Calculated properties

1. 3C-silicon carbide, Pt_Si defect, 3C polytype, charge +1, spin 1/2, about C1 symmetry: DD-PBE0 on HSE06 geometries sum of C atomic spin populations 0.57 electrons, sum of Pt atomic spin populations 0.28 electrons, sum of Si atomic spin populations 0.15 electrons